Within LDA, rhombohedral W-Co-Al compound W2CoAl3 in R-3m (biaxial ε_∥ = +1.5%, (0001) plane) is found to have a density of states within about 0.2 eV of the Fermi energy of 0.310 states/eV per atom.
rhombohedral Mg2YSbO6 in R3 was studied in SevenNet-0 (machine-learned potential), where its average volume per atom equals 12.1 Å3/atom.
Within SOGGA, tetragonal beryllium mercury selenide BeHg4Se5 in I-4 (+1.6% biaxial strain in (100), no Poisson relaxation) is found to have an E(ε) − E(0) of 4.762 meV atom⁻¹ and a mean in-plane stress σ_∥ (positive = tensile) of 1.850 GPa.
Within MACE-MPA-0 (machine-learned potential), rhombohedral LaAsO3 in R3m (remark: without LO-TO splitting) is found to have a highest-frequency Γ mode without LO–TO splitting of 702 cm-1.
Within SevenNet-l3i5 (machine-learned potential), orthorhombic molybdenum cobalt boride MoCoB2 in Pnma is found to have a bulk modulus B_0 of 303 GPa.
Within rev-vdW-DF2, monoclinic TaMo3S5Te3 in Pm is found to have a density of states within about 0.4 eV of the Fermi energy of 0.362 states/eV per atom.
Within rev-vdW-DF2, trigonal lead phosphide PbP in P-3m1 is found to have an average volume per atom of 24.5 Å3/atom.
Within r2SCAN, rhombohedral platinum nickel silicide Pt2NiSi3 in R3m (biaxial ε_∥ = -1%, (11-20) plane) is found to have a unit-cell parameter a of 3.763 Å, a c lattice constant of 22.13 Å, a calculated density of 9.670 g/cc, a mean nearest-neighbour (NN) spacing of 2.366 Å, a distance from platinum to the closest atom in its first coordination shell of 2.338 Å and a longest Pt–X distance (X = first-shell neighbor) of 2.691 Å.